Computed values

Calculations on scheelite-type calcium molybdate (+1% biaxial strain in the (001) plane) with DFT-LDA yield a strain energy of 1.499 meV/atom and a mean in-plane normal stress in the tension-positive convention of 1.917 GPa.

With r2SCAN meta-GGA, we obtain for monoclinic Li<sub>3</sub>K<sub>2</sub>I<sub>5</sub> in C2/m (+5.4% shear strain between [001] and [010]) a strain energy of 2.365 meV/atom and a shear stress component of 0.401 GPa.

With DFT (PBEsol), we obtain for La3CuSnSe7 in P63 (+2.4% biaxial strain in the (0001) plane) a strain energy of 7.960 meV/atom and a mean in-plane normal stress in the tension-positive convention of 2.063 GPa.

Calculations on Al4CO4 in Cmc21 (+2% uniaxial strain along [010], other dimensions held) with PET-MAD-S 1.6 (machine-learned potential) yield a strain energy of 2.644 meV/atom and an applied uniaxial stress (σ > 0 for tension) of 3.412 GPa.

With PET-MAD-S 1.6 (machine-learned potential), we obtain for TaNbPt2 in C2/m (+2.4% biaxial strain in the (001) plane) a strain energy of 24.26 meV/atom and a mean in-plane normal stress in the tension-positive convention of 9.380 GPa.

Calculations on monoclinic Ga<sub>2</sub>CuLiSe<sub>2</sub>S<sub>2</sub> in C2 (+2.4% biaxial strain in the (010) plane) with DFT (PBEsol) yield a strain energy of 4.856 meV/atom and a mean in-plane normal stress in the tension-positive convention of 1.548 GPa.

With SCAN+rVV10, we obtain for rhombohedral aluminum carbide (+1.5% biaxial strain in the (11-20) plane, other dimensions held) a strain energy of 6.559 meV/atom and a mean in-plane normal stress in the tension-positive convention of 6.052 GPa.

Calculations on CaPbHf2O6 in Imm2 (+3% biaxial strain in the (100) plane) with DFT (PBEsol) (remark: doubtful: two programs disagree under PBEsol) yield a strain energy of 22.76 meV/atom.